DFT results

Formula, Case, Functional, Remark, "O 1s binding energy shift in the initial-state approximation, relative to the O mean in the pristine film [eV]", "ΔE_B(O 1s, initial state) with respect to the same site in the defect-free cell [eV]"
amorphous InGaZnO_x (In/Ga/Zn molar ratio 1/2/1), "O atom (bonded to 2 In and 2 Zn; 3.68 Å from the defect) at an O vacancy holding one H (charge +1; as H on metal; the missing O was bonded to 1 In, 1 Ga and 1 Zn; nearest metals Ga at 1.8 Å, Zn at 2.3 Å, In at 2.6 Å, Ga at 3.2 Å and Zn at 3.3 Å)", r2SCAN meta-GGA, "not checked against measurements; a learned potential made the glass; without the cell's charged background, about 0.2 eV higher per unit of positive charge; with the core hole its sign may differ", -0.15, -0.03
"gallium zinc oxide (amorphous, 5 Ga per 1 Zn)", "O atom (bonded to 3 Ga; 3.25 Å from the defect) at an O vacancy with one H 3.9 Å away (charge -1; as H on metal; the missing O was bonded to 2 Ga and 2 Zn; the metals nearest to the vacant site are Ga at 1.4 Å, Ga at 1.7 Å, Ga at 2.1 Å, Ga at 3.0 Å and Ga at 3.6 Å)", r2SCAN meta-GGA, "not checked against measurements; a learned potential made the glass; metals trap two of the electrons; without the cell's charged background, about 0.2 eV higher per unit of positive charge; with the core hole its sign may differ", -0.69, -0.60
"indium zinc oxide (amorphous, 2 In per 1 Zn)", "O atom (bonded to 3 In; 3.04 Å from the defect) at an O vacancy (charge 0; the missing O was bonded to 3 In; nearest metals In at 1.7 Å, In at 2.1 Å, In at 3.4 Å, In at 3.6 Å and In at 3.8 Å)", r2SCAN meta-GGA, not checked against measurements; a learned potential made the glass; it may ionize in a larger cell; with the core hole its sign may differ, -0.30, -0.06
In₂O₃ in the amorphous state, "O atom (neighbours In at 2.16 Å (which has 5 O), In at 2.19 Å (5 O), In at 2.24 Å (5 O); 2.52 Å from the defect) at an O vacancy with one H 3.3 Å away (charge -1; as H on metal; the missing O was bonded to 3 In; the metals nearest to the vacant site are In at 1.4 Å, In at 1.9 Å, In at 2.3 Å, In at 3.1 Å and In at 3.8 Å)", r2SCAN meta-GGA, "not checked against measurements; a learned potential made the glass; metals trap two of the electrons, and in HSE06 such forms are almost never as stable as charge +1; without the cell's charged background, about 0.2 eV higher per unit of positive charge; with the core hole its sign may differ", -0.85, -0.74
amorphous InGaZnO_x (In/Ga/Zn molar ratio 2/3/1), "O atom (bonded to 1 Ga and 2 Zn; 2.96 Å from the defect) at an O vacancy (charge 0; the missing O was bonded to 2 In and 1 Ga; nearest metals Ga at 1.5 Å, In at 1.7 Å, In at 2.5 Å, Ga at 2.8 Å and Zn at 3.1 Å)", r2SCAN meta-GGA, not checked against measurements; a learned potential made the glass; with the core hole its sign may differ, -0.21, -0.15
"indium zinc oxide (amorphous, 1 In per 3 Zn)", "O atom (bonded to 2 In and 1 Zn; 3.71 Å from the defect) at an O vacancy with one H 3.4 Å away (charge -1; as H on metal; the missing O was bonded to 4 Zn; the metals nearest to the vacant site are In at 1.8 Å, Zn at 1.9 Å, Zn at 1.9 Å, Zn at 2.7 Å and Zn at 3.1 Å)", r2SCAN meta-GGA, "not checked against measurements; a learned potential made the glass; it may ionize in a larger cell; metals trap two of the electrons, and in HSE06 such forms are almost never as stable as charge +1; without the cell's charged background, about 0.2 eV higher per unit of positive charge; with the core hole its sign may differ", -0.52, -0.07
amorphous Ga-Zn oxide (Ga:Zn = 2:1), "O atom (bonded to 2 Ga and 1 Zn; 3.72 Å from the defect) at interstitial H (charge -1; as a hydroxyl; nearest metals Ga at 2.4 Å, Ga at 2.4 Å, Ga at 2.6 Å, Ga at 2.9 Å and Ga at 3.0 Å)", r2SCAN meta-GGA, "not checked against measurements; a learned potential made the glass; metals trap two of the electrons; includes a lasting rearrangement of the glass; without the cell's charged background, about 0.2 eV higher per unit of positive charge; with the core hole its sign may differ", 0.26, 0.01
amorphous InGaZnO_x (In/Ga/Zn molar ratio 1/4/1), "O atom (bonded to 3 Ga; 3.13 Å from the defect) at an O vacancy holding one H (charge -1; as H on metal; the missing O was bonded to 2 Ga and 1 Zn; nearest metals Ga at 1.3 Å, Ga at 1.7 Å, Zn at 2.1 Å, Ga at 3.0 Å and Ga at 3.5 Å)", r2SCAN meta-GGA, "not checked against measurements; a learned potential made the glass; metals trap two of the electrons, and in HSE06 such forms are almost never as stable as charge +1; without the cell's charged background, about 0.2 eV higher per unit of positive charge; with the core hole its sign may differ", 0.59, -0.12
"indium gallium oxide (amorphous, 1 In per 2 Ga)", "O atom (bonded to 1 In and 2 Ga; 2.89 Å from the defect) at interstitial H (charge -1; as a hydroxyl; nearest metals Ga at 2.5 Å, In at 2.6 Å, Ga at 2.8 Å, In at 2.9 Å and Ga at 2.9 Å)", r2SCAN meta-GGA, "not checked against measurements; a learned potential made the glass; metals trap two of the electrons, and in HSE06 such forms are almost never as stable as charge +1; includes a lasting rearrangement of the glass; without the cell's charged background, about 0.2 eV higher per unit of positive charge; with the core hole its sign may differ", -0.03, -0.07
"indium zinc oxide (amorphous, 1 In per 2 Zn)", "O atom (bonded to 1 In and 2 Zn; 3.76 Å from the defect) at an O vacancy (charge 0; the missing O was bonded to 5 Zn; nearest metals Zn at 1.7 Å, Zn at 1.8 Å, Zn at 2.0 Å, Zn at 2.1 Å and Zn at 2.5 Å)", r2SCAN meta-GGA, not checked against measurements; a learned potential made the glass; it may ionize in a larger cell; with the core hole its sign may differ, -0.40, 0.13
amorphous InGaZnO_x (In/Ga/Zn molar ratio 1/1/2), "O atom (bonded to 1 In, 1 Ga and 1 Zn; 3.37 Å from the defect) at an O vacancy (charge +2; the missing O was bonded to 1 Ga and 2 Zn; nearest metals Zn at 2.4 Å, Zn at 2.5 Å, Ga at 3.0 Å, Zn at 3.1 Å and Ga at 3.3 Å)", r2SCAN meta-GGA, "not checked against measurements; a learned potential made the glass; without the cell's charged background, about 0.2 eV higher per unit of positive charge; with the core hole its sign may differ", -0.15, -0.37
amorphous In-Ga oxide (In:Ga = 1:5), "O atom (bonded to 3 Ga; 2.72 Å from the defect) at interstitial H (charge +1; as a hydroxyl; nearest metals Ga at 2.4 Å, Ga at 2.5 Å, Ga at 2.6 Å, In at 2.8 Å and Ga at 2.8 Å)", r2SCAN meta-GGA, "not checked against measurements; a learned potential made the glass; without the cell's charged background, about 0.2 eV higher per unit of positive charge; with the core hole its sign may differ", 0.85, 0.39
amorphous In-Ga-Zn oxide (In:Ga:Zn = 1:1:4), "O atom (bonded to 4 Zn; 3.89 Å from the defect) at interstitial H (charge -1; as H on metal; nearest metals Zn at 1.8 Å, Ga at 1.8 Å, Zn at 2.2 Å, Zn at 2.5 Å and Zn at 2.7 Å)", r2SCAN meta-GGA, "not checked against measurements; a learned potential made the glass; usually not the lowest form at this charge; without the cell's charged background, about 0.2 eV higher per unit of positive charge; with the core hole its sign may differ", 0.04, -0.03
"gallium zinc oxide (amorphous, 1 Ga per 2 Zn)", "O atom (bonded to 1 Ga and 2 Zn; 3.81 Å from the defect) at interstitial H (charge -1; as H on metal; nearest metals Zn at 1.6 Å, Zn at 1.7 Å, Ga at 2.5 Å, Zn at 2.9 Å and Zn at 2.9 Å)", r2SCAN meta-GGA, "not checked against measurements; a learned potential made the glass; usually not the lowest form at this charge; includes a lasting rearrangement of the glass; without the cell's charged background, about 0.2 eV higher per unit of positive charge; with the core hole its sign may differ", 0.04, -0.17
amorphous InGaZnO_x (In/Ga/Zn molar ratio 3/1/1), "O atom (of a hydroxyl; neighbours Zn at 1.91 Å (which has 5 O), In at 2.15 Å (6 O), In at 2.59 Å (6 O); H at 0.999 Å; 1.0 Å from the defect) at interstitial H (charge -1; as a hydroxyl; nearest metals Zn at 2.3 Å, In at 2.4 Å, In at 2.5 Å, In at 3.0 Å and In at 3.2 Å)", r2SCAN meta-GGA, "not checked against measurements; a learned potential made the glass; it may ionize in a larger cell; metals trap two of the electrons, and in HSE06 such forms are almost never as stable as charge +1; without the cell's charged background, about 0.2 eV higher per unit of positive charge; with the core hole its sign may differ", 0.09, -0.32
amorphous InGaZnO4 (cooled at 3 K/ps), "O atom (bonded to 2 In and 2 Ga; 3.66 Å from the defect) at an O vacancy (charge +2; the missing O was bonded to 1 In, 1 Ga and 1 Zn; nearest metals In at 2.1 Å, Ga at 2.4 Å, Zn at 2.7 Å, Ga at 3.6 Å and Ga at 3.7 Å)", r2SCAN meta-GGA, "not checked against measurements; a learned potential made the glass; includes a lasting rearrangement of the glass; without the cell's charged background, about 0.2 eV higher per unit of positive charge; with the core hole its sign may differ", 0.37, -0.35